DFT results

We ran PBE+U on CrAg2O3 (Pnna, no. 52) and found that its magnetic moment per atom is 0.35 μ_B/atom.
We ran r2SCAN+D3(BJ) on V2WSe4Te2 (P3m1, no. 156) (ferromagnetically ordered) and found that its magnetic moment per atom is 0.23 μ_B/atom.
We ran LDA on Au2Se (P-3m1, no. 164) and found that its electronic density of states near the Fermi level (within about 0.2 eV) is 0.554 states/eV per atom and its mean magnitude of the group velocity on the Fermi surface is 8.362 10⁵ m/s.
When PdNi11Hf2Ca2 (I4/mmm, no. 139) is calculated with PBEsol, the magnetic moment per atom is 0.10 μ_B/atom.